Simulation summary

Crystal	Space group	System	Theory	Remark	Result
amorphous phase of In-Ga-Zn-O with 3:2:1 cation stoichiometry	-	O atom (bonded to 2 In and 1 Zn; 3.56 Å from the defect) at an O vacancy (charge +2; the missing O was bonded to 4 In; nearest metals In at 2.4 Å, In at 2.6 Å, In at 2.6 Å, In at 2.7 Å and Ga at 3.8 Å)	r2SCAN	such values missed their lab check; a learned potential made the glass	NQCC C_Q for ¹⁷O 4.86 MHz; quadrupolar asymmetry parameter ηQ 0.63
Br* + SiH4* → HBr* + SiH3* on Si-terminated TaSi2(10-12)	-	-	rev-vdW-DF2	this method missed its lab check; only an estimate, as no saddle converged	barrier height from the separately adsorbed reactants 1.58 eV
the reaction Al(Me-amd)I* → Al(Me-amd)* + I* on Al/Sc-terminated Al3Sc(111)	-	Me-amd: N,N'-dimethylacetamidinate	harmonic transition-state theory on r2SCAN+rVV10//rev-vdW-DF2	the same calculation in rev-vdW-DF2 missed its lab check on barriers	log10 kf(200 °C) in s⁻¹ 11.5; log10 kf(300 °C) in s⁻¹ 11.7; log10 kf(400 °C) in s⁻¹ 11.8; log10 of the reverse reaction rate per site in s⁻¹ at unit coverages and 300 °C 13.1
InGaZnO4 in the amorphous state	-	Zn atom (bonded to 4 O; 3.75 Å from the defect) at an O vacancy holding one H (charge +1; as H on metal; the missing O was bonded to 1 In, 1 Ga and 1 Zn; nearest metals In at 1.9 Å, Ga at 2.3 Å, Zn at 2.4 Å, In at 2.8 Å and In at 3.4 Å)	LAK on r2SCAN geometries	such values missed their lab check; a learned potential made the glass	C_Q (e²qQ/h) of ⁶⁷Zn 18.8 MHz
reaction SnF(NH2)2(g) + e⁻ → SnF(NH2)⁺(g) + NH2⁻(g) + e⁻	-	-	PBE0-D3(BJ)//ωB97X-D3(BJ)	not checked against measurements	0 K thermochemical threshold energy 9.61 eV
rutile-structured TiO2	-	(111) film strained 50% of the way to the lattice of SnO2, space group Cc, the ideal rutile cell's axes a ≤ b	r2SCAN+rVV10	this method missed its lab check; the cell is polar, so this may be a frozen ferroelectric's response; r2SCAN+rVV10 missed a lab check of how strain shifts anatase's soft mode; undoped rutile TiO2 comes out much too soft	frequency of the soft mode polarized along a 94 cm^-1; soft-mode frequency along the b axis 94 cm^-1; soft TO mode frequency for E ∥ c 73 cm^-1; relative contribution of the soft mode to the lattice dielectric constant along a 0.22; relative weight of the soft mode in the phonon part of the permittivity (E ∥ b) 0.22; Δε_soft/ε_ion along c 0.58
neutral Sc atom interacting with a neutral As atom in vacuum	-	As → Sc (at rest), vs. E_lab, classical scattering on the repulsive part of V(r), lowest state found	scalar-relativistic r2SCAN	not checked against measurements	nuclear stopping cross-section Sn(E) at E = 267 eV 481 eV Å²; nuclear stopping cross-section Sn(E) at E = 800 eV 863 eV Å²; nuclear stopping cross-section Sn(E) at E = 2667 eV 1420 eV Å²; nuclear stopping cross-section Sn(E) at E = 8000 eV 2130 eV Å²
the gas-phase dissociative ionization e⁻ + AlH(OSiMe3) → AlH⁺ + OSiMe3 + 2 e⁻	-	-	r2SCAN-D4//ωB97X-D3(BJ)	not checked against measurements	0 K thermochemical threshold energy 12.44 eV
the aqueous cleavage of the Ti-O bond of Ti(OH)3-OTi(OH)3 (a cluster model of TiO2) by HF	-	3 further explicit waters, etchant at 1 mol/L, a path on which the metal first binds the new group	LC-ωPBE-D3(BJ)/SMD//B3LYP-D4	this method missed its lab check; the change with temperature is unreliable; the metal has fewer neighbors than in many solids, so may react far more easily than its film; the metal may hold too few waters; ωB97M-V's barriers on metals are below measured ones; forms with a further bridge, which can be much lower, were left out	base-10 logarithm of the per-bond Eyring rate in s⁻¹ at 80 °C and an etchant concentration of 1 mol L⁻¹ 6.7
Cu_Ta substitutional defect in amorphous Ta36Si14N50	-	mean across local environments, one per site	r2SCAN	a learned potential made the glass	Bader charge on the Cu atom 0.57 e; Cu Bader volume 10.7 Å^3; m_Cu 0.0 μ_B; d_min(Cu–X), X = any neighbouring atom 2.00 Å
4-layer stack of H-MoTe2 in AbA BcB CbC BaB stacking	-	stacking notation starts at the bottom, capitals mark anions	optB86b-vdW	not checked against measurements	vacuum-aligned VBM (upper-side vacuum) -5.011 eV; CBM energy referenced to the top-surface vacuum level -4.171 eV
Cu2O(100) (native Cu oxide model, 5.6 bridging OH/nm²) vs. methylated a-SiO2 (SiOCH model, 2.8 Si-CH3/nm² and 1.4 OH/nm²)	-	initial uptake of bis(ethylcyclopentadienyl)ruthenium after the inhibitor acetylacetone (enol) (100 Pa; a full layer wherever it stays), gas-phase precursor at a pressure of 10 Pa	transition-state theory on HSE06-D3(BJ)//r2SCAN+rVV10 (no better than guessing on published processes)	r2SCAN+rVV10 missed its lab check on sticking probabilities; first steps on ideal surfaces, not a film's selectivity; one patch of a glass that a learned potential made; the limits are for a further step that takes 1 s or no time; the slab may have a lower form; this approach missed its lab check on selectivity; uptake on SiOCH may be too high; uptake on oxidised Cu may be too low	lower limit of the base-10 logarithm of the rate of uptake on oxidised Cu relative to that on SiOCH at 150 °C -19.5; upper limit of the common logarithm of the ratio of the uptake rate on oxidized copper to that on SiOCH at 150 °C -7.4
amorphous InGaO_x (In/Ga = 1/1)	-	nearest metal to an H on metal at interstitial H (charge -1)	HSE06 on r2SCAN geometries	such values missed their lab check, which had only other elements; a learned potential made the glass; some sites include a lasting rearrangement of the glass; most sites probably have a lower form	mean absolute nuclear quadrupole coupling constant C_Q of indium-115 across 6 sites where that atom is indium 276 MHz; minimum magnitude of the ¹¹⁵In quadrupolar coupling constant C_Q over 6 In sites 184 MHz; maximum magnitude of the ¹¹⁵In quadrupolar coupling constant C_Q over 6 In sites 424 MHz; 1σ width of the distribution of indium-115 quadrupolar coupling (C_Q) magnitudes over 6 In sites 97 MHz
Σ75 (7-51)[11-2] symmetric tilt grain boundary in fcc Al	-	-	PBEsol	not checked against measurements	work of separation (W_sep) 1.93 J/m2
gas-phase protolysis Pt(MeCp)(CH3)3 + HCl → Pt(CH3)3Cl + MeCpH	-	MeCpH: 1-methylcyclopentadiene	PBE0-D3(BJ)//ωB97X-D3(BJ)	the same calculation in ωB97M-V missed its lab check on transition metals' reaction enthalpies	ΔH_rxn at 298 K 43.1 kJ/mol
N2H4 adsorbed on fluorinated monoclinic HfO2(-111), with 18.3 F per nm²	-	coverage 0.76 per nm², intact	HSE06-D3//r2SCAN+rVV10	not checked against measurements; the surface is metastable, as it has a lower form; a bond of the surface opens	energy of adsorption, negative when adsorption is favorable -1.63 eV
the gas-phase dissociative electron attachment e⁻ + Ru(PhEt) → Ru⁻ + PhEt	-	PhEt: ethylbenzene	r2SCAN-D4//ωB97X-D3(BJ)	not checked against measurements; an atom's spin-orbit lowering may be too small	0 K thermochemical threshold energy 1.09 eV
clean Ru(0001) surface versus an a-InGaZnO4 surface with 6.9 OH groups per nm²	-	initial uptake of bis(ethylcyclopentadienyl)ruthenium with no inhibitor, gas-phase precursor at a pressure of 10 Pa	transition-state theory on r2SCAN+rVV10 (no better than guessing on published processes)	this method missed its lab check on sticking probabilities; first steps on ideal surfaces, not a film's selectivity; one patch of a glass that a learned potential made; the slab has a lower form; this approach missed its lab check on selectivity; uptake on Ru(0001) may be too high	log10 of the uptake selectivity for Ru(0001) over InGaZnO4 (ratio of rates) at 250 °C 15.3; log10 of the uptake selectivity for Ru(0001) over InGaZnO4 (ratio of rates) at 350 °C 12.8
product-side complex on the gas-phase ligand-exchange pathway from NbBr5 + AlH3 to NbHBr4 + AlH2Br	-	total electron spin 0	ωB97X-D3(BJ)	-	entropy minus the summed entropies of the isolated reactants, all at 1 bar and 298 K -139.0 J/(mol K); r(Nb–Al) for the extra bond linking the two reactants 2.97 Å; MBO(Nb–Al) for the additional bond between reactants 1 and 2 0.31; r(Nb–H) for the extra bond linking the two reactants 1.84 Å; MBO(Nb–H) for the additional bond between reactants 1 and 2 0.52; r(Br–Al) for the extra bond linking the two reactants 2.38 Å
COH adsorbed on the Cu (111) facet	-	-	rev-vdW-DF2	-	net charge of the adsorbed species by Bader analysis -0.34 e; ΔWF on adsorption, 0.9 nm² per adsorbate -0.44 eV; highest adsorbate normal-mode frequency (harmonic approximation) 3527 cm^-1
clean Ru(0001)	-	reaction H2 → H* + H*, at a gas pressure of 10 Pa, in a 1.01 nm² simulation cell	transition-state theory on optB88-vdW//r2SCAN+rVV10	r2SCAN+rVV10 missed its lab check on barriers	log kb (base 10, backward reaction, s⁻¹) at 250 °C 8.0; decadic logarithm of the reaction probability per incident molecule at 250 °C 0.0
clean Mo(110)	-	MoCl5 adsorbed on a full inhibitor layer of HCOOH (bound by HCOOH → CHO2* + ½ H2; 7.2 per nm²), 1.54 nm² of surface per supercell	transition-state theory on optB88-vdW//r2SCAN+rVV10	not checked against measurements; each molecule is taken to wait as the bound ion; the adsorbed precursor is ionized, so this holds only at about one per cell; with estimated vibrations	Arrhenius Ea for molecular desorption at 400 °C 1.47 eV; log10 k_des (k_des in s⁻¹) for desorption of the intact molecule at 250 °C 2.6; log10 k_des (k_des in s⁻¹) for desorption of the intact molecule at 400 °C 5.8; log10 k_des (k_des in s⁻¹) for desorption of the intact molecule at 550 °C 7.8
zinc-blende ZnTe	-	interstitial carbon atom (C_i), chemical potentials referenced to the elemental phases	HSE06	a lower state may be missing; not checked against measurements	formation energy with the Fermi level at midgap 5.74 eV; energetically most favorable charge state, Fermi level halfway between VBM and CBM 0.00 e; E_form at the VBM (q = +1) 4.98 eV; E_form at the VBM (q = 0) 5.74 eV; E_form at the VBM (q = -1) 6.94 eV; E_form at the VBM (q = -2) 8.99 eV
diamond-cubic Ge	Fd-3m	interstitial Cu, charge +1, no free-carrier scattering, 1e20 defects/cm³, 300 K, relaxation-time approximation	r2SCAN + T-matrix and Boltzmann transport	this method missed its lab check on dopants that give free carriers; rough, as an atom is too loosely held to be harmonic	frequency below which phonons contribute 50% of κL 1.3 THz; MFP below which phonons contribute 50% of the lattice thermal conductivity 420 nm